Computed values

[r2SCAN on HSE06 geometries] α-alumina in R3̄c, N_O-Zn_Al complex, charge -1, spin 1/2, about C1 symmetry, nucleus: Al with 5 O at 1.87 to 1.98 Å and 1 N at 1.88 Å, 1.88 Å from the atom with the most spin: e²qQ/h of ²⁷Al = -6.21 MHz, net unpaired spin inside the atomic Voronoi polyhedron = 0.000 electrons
[PBEsol on HSE06 geometries] wurtzite AlN in P63mc, Ga on Al's site next to Li on Al's site, charge +1, spin 3/2, about Cs symmetry, nucleus: Al with 4 N at 1.87 to 1.89 Å, 3.81 Å from the atom with the most spin, mean of 2 alike: e²qQ/h of ²⁷Al = 2.83 MHz, net unpaired spin inside the atomic Voronoi polyhedron = 0.002 electrons